Simulation summary

We ran HISS+SOC on cubic Ir1 V3 (110) (Fm-3m) (t$_{film}$ = 6.3 Å) and found that its density of states within about 0.2 eV of the Fermi level is 0.555 states/eV per atom.

When Ru substituting for Mg in MgB4 (Pnma) (1 in 8) is calculated with optB88-vdW+U (remark: doubtful: the moment doesn't fit the electron count, so bands are partly filled on this k-mesh), the net spin moment of the cell is 0.888 μB and the largest spin moment on one atom is 0.668 μB.

We ran DFT (PBEsol) on orthorhombic Ag4 S1 Sr2 Te3 (Amm2) (remark: doubtful: it relaxed to a cell whose proportions differ from the given one's by over 8%) and found that its mean electron effective mass is 0.11 electron masses.

We ran WC on tetragonal As2 Ba1 Fe1 Rh1 (100) (I-4m2) (t$_{film}$ = 4.0 Å) and found that its largest spin moment on one atom is 2.235 μB.

We ran DFT-LDA on trigonal Ga1 Ir1 O6 Sr1 (11-20) (P312) (t$_{film}$ = 7.7 Å) and found that its work function is 6.04 eV.

We ran MACE-MPA-0+D3(BJ) (machine-learned potential) on CdMg5O6 (Cm) and found that its volume is 12.5 Å³ per atom.

When a neutral As-on-P antisite defect in orthorhombic As3 In4 P1 (Pmn2$_{1}$) (32-atom simulation cell, with respect to the elemental phases) is calculated with PET-OMAD-S (machine-learned potential), the formation energy is 0.00 eV.

When tetragonal As2 Cd1 Li2 Mg1 (P-4m2) is calculated with r2SCAN meta-GGA, the elastic constant C44 is 38.69 GPa, the Poisson's ratio (Hill average) is 0.210, the longitudinal speed of sound in a polycrystal is 4.947 km/s, the transverse speed of sound in a polycrystal is 2.996 km/s and the elastic Debye temperature is 362.6 K.